NaAuPbSe2 (P2/c, #13) was studied in BEEF-vdW, where its harmonic average of the effective mass of holes over crystal directions equals 0.549 m_0. MgAlInSnO6 (R3, #146) was studied in GGA-PBEsol (remark: doubtful), where its harmonic average of the effective mass of holes over crystal directions equals 1.702 m_0. Within r²SCAN+D3(BJ), Zr2Pt3Se10 (C2/m, #12) is found to have a harmonic average of the effective mass of holes over crystal directions of 1.017 m_0. Within GGA-PBEsol, AgAlSiTe3Se (P1, #1) (remark: doubtful) is found to have a harmonic average of the effective mass of holes over crystal directions of 0.322 m_0. Within r²SCAN, Os4Sb4Te3S (P1) is found to have a harmonic average of the effective mass of holes over crystal directions of 0.661 m_0 and an OsSbTe–OsSbS mixing energy (P21/c endmembers as reference) of 44.19 meV/atom. A 2D sheet of Bi5SbS3Te6 (Cm, #8) (thickness of 2 layers) was studied in r²SCAN+D3(BJ), where its harmonic average of the effective mass of holes over crystal directions equals 0.832 m_0. Within HSE06+D3(BJ), ordered SnTe0.25S1.75 (Fmm2, #42) is found to have a harmonic average of the effective mass of holes over crystal directions of 0.866 m_0 and a SnS2–SnTe2 mixing energy (P42/nmc endmembers as reference) of 12.52 meV/atom. A 2D sheet of HfSeH2 (R-3m, #166) (thickness of 3 layers) was studied in rVV10, where its harmonic average of the effective mass of holes over crystal directions equals 0.460 m_0. ordered In0.8Al0.2P0.2As0.8 (I-4m2, #119) was studied in r²SCAN, where its harmonic average of the effective mass of holes over crystal directions equals 0.115 m_0. ordered CdS0.8Se0.2 (I-4, #82) was studied in LDA, where its harmonic average of the effective mass of holes over crystal directions equals 0.192 m_0. Within PBEsol+D3, CsIF (I4/mmm) is found to have a harmonic average of the effective mass of holes over crystal directions of 1.361 m_0, a shear modulus (VRH average) of 6.23 GPa, a Young's modulus E in the Hill approximation of 16.92 GPa, a single-crystal elastic constant C11 of 26.83 GPa and a single-crystal elastic constant C12 of 10.52 GPa. Within r²SCAN, RaBiO2I (Cmcm) is found to have a harmonic average of the effective mass of holes over crystal directions of 2.838 m_0, a shear modulus (VRH average) of 16.95 GPa, a Young's modulus E in the Hill approximation of 43.76 GPa, an isotropic Poisson ratio (VRH) of 0.291 and an isotropic aggregate VP of 2.808 km s⁻¹. Within GGA-PBEsol, LaLu3W6O24 (P1, #1) is found to have a harmonic average of the effective mass of holes over crystal directions of 4.197 m_0, a 50th-percentile optical transition energy of 7.625 eV and a La2W3O12–Lu2W3O12 mixing energy (C2/c endmembers as reference) of 6.681 meV/atom. Within MS1, Ba8CaSe3Te6 (P31m, #157) is found to have a harmonic average of the effective mass of holes over crystal directions of 0.495 m_0. ordered InGaTe0.5S2.5 (Cm, #8) was studied in r²SCAN+D3(BJ), where its harmonic average of the effective mass of holes over crystal directions equals 0.480 m_0, its 50th-percentile optical transition energy equals 5.628 eV and its InGaS3–InGaTe3 mixing energy (Cmc21 endmembers as reference) equals 14.71 meV/atom. Within LDA, 2H-MoSSe (P63mc, #186) is found to have a harmonic average of the effective mass of holes over crystal directions of 0.838 m_0. Rb2In2As2O (C2/m, #12) was studied in HSE06 (remark: doubtful), where its harmonic average of the effective mass of holes over crystal directions equals 0.500 m_0. Within mBEEF, a 2D sheet of AgInP2Se6 (P-31c, #163) (layer count 1) is found to have a harmonic average of the effective mass of holes over crystal directions of 0.672 m_0. Within r²SCAN, Mg3Zn3S5Se (P1) is found to have a harmonic average of the effective mass of holes over crystal directions of 0.575 m_0 and a Zn6S5Se–Mg6S5Se mixing energy (R3 endmembers as reference) of 9.518 meV/atom. Within LAK, SrMgO2 (P3121, #152) (remark: doubtful) is found to have a harmonic average of the effective mass of holes over crystal directions of 3.534 m_0. In3P2As (Pmn21, #31) was studied in TASK, where its harmonic average of the effective mass of holes over crystal directions equals 0.195 m_0. YHBrI (P63mc, #186) was studied in LDA, where its harmonic average of the effective mass of holes over crystal directions equals 0.910 m_0. Within HISS, BaAl2Ga2O7 (P63/m, #176) (remark: doubtful) is found to have a harmonic average of the effective mass of holes over crystal directions of 2.065 m_0. BeZn2SeTe2 (P3m1, #156) was studied in GGA-PBEsol, where its harmonic average of the effective mass of holes over crystal directions equals 0.238 m_0, its shear modulus (VRH average) equals 29.52 GPa, its Young's modulus E in the Hill approximation equals 75.62 GPa, its single-crystal elastic constant C11 equals 100.9 GPa and its single-crystal elastic constant C12 equals 36.14 GPa. SrPb2I2Br4 (Pm, #6) was studied in r²SCAN+rVV10, where its harmonic average of the effective mass of holes over crystal directions equals 2.292 m_0, its shear modulus (VRH average) equals 6.69 GPa, its Young's modulus E in the Hill approximation equals 17.37 GPa, its ω_max(Γ) of the simulation cell equals 167.4 cm⁻¹, its SrPb2Br6–SrPb2I6 mixing energy (R-3m endmembers as reference) equals 13.85 meV/atom and its isotropic Poisson ratio (VRH) equals 0.298. Within r²SCAN+D4, Ba2Cu2O3 (C2/m, #12) (remark: doubtful) is found to have a harmonic average of the effective mass of holes over crystal directions of 3.897 m_0. Cs2AlH5 (P4/mmm, #123) was studied in GGA-PBEsol, where its harmonic average of the effective mass of holes over crystal directions equals 0.815 m_0. A 2D sheet of PbZnSeTe (P3m1, #156) (thickness of 2 layers) was studied in rVV10, where its harmonic average of the effective mass of holes over crystal directions equals 0.193 m_0. Ca4MoW2SeO16 (P2, #3) was studied in HLE17, where its harmonic average of the effective mass of holes over crystal directions equals 3.051 m_0. Sr3Lu4O9 (R3, #146) was studied in GGA-PBEsol, where its harmonic average of the effective mass of holes over crystal directions equals 1.205 m_0. Within rVV10, WTe2 (P-6m2, #187) is found to have a harmonic average of the effective mass of holes over crystal directions of 1.492 m_0. As3PSe6 (Cm) was studied in rev-vdW-DF2 (remark: doubtful), where its harmonic average of the effective mass of holes over crystal directions equals 0.249 m_0.